CdNaO₂ (space group No. 123) by PBE -> ΔHf -0.88 eV atom⁻¹